First-principles data

Compound, Symmetry, Functional, Remark, B/G, Longitudinal sound velocity [km s⁻¹], Shear-wave speed cs [km s⁻¹], Debye sound velocity vD [km s⁻¹], θD [K], κ_min [W/(m·K)]
tetragonal Ti₈IrPd₃, "P4/mmm, tetragonal", r²SCAN, "metallic, and in good metals electrons carry most of the heat", 2.28, 5.69, 2.99, 3.35, 397, 1.0
YbCuGe, P63/mmc, r²SCAN, "metallic, and in good metals electrons carry most of the heat", 1.81, 3.75, 2.12, 2.35, 262, 0.62
VFe6Al5, P2/m, r²SCAN, "metallic, and in good metals electrons carry most of the heat", 1.12, 6.51, 4.16, 4.57, 591, 1.6
orthorhombic VFeP, "Pnma, orthorhombic", r²SCAN, "metallic, and in good metals electrons carry most of the heat", 1.64, 7.79, 4.52, 5.02, 666, 1.9